Calculated properties

bare, unpassivated (110) In0.5Ga0.5As, surface As atom (bonded to 2 Ga and In, and to F of the adsorbate; 0.7 Å below the adsorbate-free surface's top heavy atom) beside reacted SF6 (split into F3S (with no bond to the surface), F (on In), F (on As) and F (on Ga)), coverage 0.69 per nm² by r2SCAN ΔSCF on r2SCAN+rVV10 geometries (remark: its lab check passed, but had no case like this; the alloy is an ordered stand-in; its calibration, in a metal, may not carry over; other products may be lower) -> As 3d5/2 core ionization energy (relative to the vacuum level of the surface with no adsorbate, calibrated using one experimental peak) 46.84 eV
bare GaAs(110), surface As atom (bonded to 3 Ga, and to F of the adsorbate; 0.4 Å below the adsorbate-free surface's top heavy atom) beside reacted F2 (split into F (on As) and F (on Ga)), coverage 0.74 per nm² by r2SCAN ΔSCF on r2SCAN+rVV10 geometries (remark: its lab check passed, but had no case like this; its calibration, in a metal, may not carry over; other products may be lower) -> As 3d5/2 core ionization energy (relative to the vacuum level of the surface with no adsorbate, calibrated using one experimental peak) 47.05 eV